Calculated properties

Formula  Case  Method  Remark  Enthalpy change from the free reactants at 298 K [kJ mol⁻¹]
the reactant complex of the gas-phase abstraction Rh(MeCp)(chd) + OH → Rh(cyclo[CH2CHCHCHCHCH])(MeCp) + H2O  doublet; chd: 1,3-cyclohexadiene  PBE0-D3(BJ)//ωB97X-D3(BJ)  not checked against measurements  -123.4
gas-phase pre-insertion complex of WBr₅ and SiF₂ leading to W(SiBrF₂)Br₄  2S+1 = 2  PW6B95-D3(BJ)//ωB97X-D3(BJ)  not checked against measurements; strong spin-orbit coupling is left out  -35.0
Hf(C₂H₅)I₃···Al(C₂H₅)₂I product complex formed by gas-phase ligand exchange between HfI₄ and Al(C₂H₅)₃  singlet state  PW6B95-D3(BJ)//ωB97X-D3(BJ)  not checked against measurements  -96.3
the reactant complex of the gas-phase silylation SnCl2 + SiH2Cl2 → Sn(SiHCl2)Cl + HCl  singlet  PW6B95-D3(BJ)//ωB97X-D3(BJ)  not checked against measurements  -29.3
reactant complex of the gas-phase abstraction Ru(dmbd)(CO)3 + Br → Ru(CH3C(CH2)C(CH2)CH2)(CO)3 + HBr  doublet; dmbd: 2,3-dimethylbutadiene  PW6B95-D3(BJ)//ωB97X-D3(BJ)  not checked against measurements  -88.8
ligand-exchange intermediate for Rh(C₂H₅)₂Cl(g) + Zn(C₂H₅)₂(g) → Rh(C₂H₅)₃(g) + Zn(C₂H₅)Cl(g)  2S+1 = 1, bonds present: old and new, off-path structure  PW6B95-D3(BJ)//ωB97X-D3(BJ)  not checked against measurements  -78.0
product complex of the gas-phase abstraction Co(tmeda)Cl2 + O → Co(CH3N(CH2)CH2CH2N(CH3)CH3)Cl2 + OH  quartet; tmeda: tetramethylethylenediamine  PBE0-D3(BJ)//ωB97X-D3(BJ)  not checked against measurements  -308.4
reactant-side complex (gas-phase ligand exchange, MoI₄ + SiH₃N(CH₃)₂ → Mo(N(CH₃)₂)I3 + SiH₃I)  on the triplet surface  PBE0-D3(BJ)//ωB97X-D3(BJ)  not checked against measurements  -54.4
reactant adduct in the vapor-phase ligand-exchange step MoCl₅ + In(CH₃)₃ → Mo(CH₃)Cl₄ + In(CH₃)₂Cl  2S+1 = 2  PBE0-D3(BJ)//ωB97X-D3(BJ)  not checked against measurements  -28.3
the product complex of the gas-phase protolysis AlH2F + H2 → AlH3 + HF  singlet  PW6B95-D3(BJ)//ωB97X-D3(BJ)  not checked against measurements  141.0
initial complex formed between Ru(NH₂)₂F₃ and NH₃ in the gas phase before protolytic cleavage to Ru(NH₂)₃F₂ and HF  2S+1 = 2  ωB97M-V//ωB97X-D3(BJ)  not checked against measurements  -54.6
reactant complex of the gas-phase abstraction Ti(N(CH3)2)2Cl2 + H → Ti(CH3NCH2)(N(CH3)2)Cl2 + H2  2S+1 = 2  PW6B95-D3(BJ)//ωB97X-D3(BJ)  not checked against measurements  -1.1
product complex of the gas-phase ligand exchange Ru(acac)3 + BH3 → RuH(acac)2 + BH2OC(CH3)(CHC(CH3)(O))  doublet; acac: acetylacetonate  r2SCAN-D4//ωB97X-D3(BJ)  not checked against measurements  -108.3
initial complex formed between W(OH)Br₄ and H₂O in the gas phase before protolytic cleavage to W(OH)₂Br₃ and HBr  2S+1 = 2  ωB97M-V//ωB97X-D3(BJ)  not checked against measurements; strong spin-orbit coupling is left out  -72.6
an intermediate of the gas-phase ligand exchange Co(Me-amd)2 + SiH2Cl2 → Co(Me-amd)Cl + SiH2ClN(C(CH3)(NCH3))(CH3)  quartet, with both the old and the new bonds; Me-amd: N,N'-dimethylacetamidinate  ωB97M-V//ωB97X-D3(BJ)  not checked against measurements  -43.5
the product complex of the gas-phase abstraction Ti(CH3)2Cp2 + O → Ti(CH2)(CH3)Cp2 + OH  triplet  ωB97M-V//ωB97X-D3(BJ)  not checked against measurements  -43.9
Ga(CH₃)₂F···SiF₃CH₃ product complex formed by gas-phase ligand exchange between Ga(CH₃)₃ and SiF₄  singlet state  PW6B95-D3(BJ)//ωB97X-D3(BJ)  not checked against measurements  -38.5
pre-reactive complex in the gas-phase reaction of PtF₆ with CH₃CH(CH₃)OH forming Pt(CH₃CH(CH₃)O)F₅ and HF  on the triplet surface  PBE0-D3(BJ)//ωB97X-D3(BJ)  not checked against measurements; strong spin-orbit coupling is left out  -147.4
initial complex formed between W(OH)₃F₃ and H₂O in the gas phase before protolytic cleavage to W(OH)₄F₂ and HF  singlet state  PW6B95-D3(BJ)//ωB97X-D3(BJ)  not checked against measurements  -36.5
post-reaction complex of the gas-phase protolysis Sn(N(CH₃)₂)4 + HI → Sn(N(CH₃)₂)3I + HN(CH₃)₂  singlet state  PBE0-D3(BJ)//ωB97X-D3(BJ)  not checked against measurements  -151.6
the reactant complex of the gas-phase insertion ScCp2Cl + SiCl2 → Sc(SiCl3)Cp2  singlet  ωB97M-V//ωB97X-D3(BJ)  not checked against measurements  -113.6
the reactant complex of the gas-phase abstraction W(CH3)6 + H → W(CH2)(CH3)5 + H2  doublet  r2SCAN-D4//ωB97X-D3(BJ)  not checked against measurements  -0.8
WH₄F₂···AlH₂F product complex formed by gas-phase ligand exchange between WH₃F₃ and AlH₃  singlet state  ωB97M-V//ωB97X-D3(BJ)  not checked against measurements  -253.3
reactant-side complex along the gas-phase abstraction path from NiCl₂ + GeH₃ to NiCl + GeH₃Cl  2S+1 = 2  ωB97M-V//ωB97X-D3(BJ)  not checked against measurements  -149.0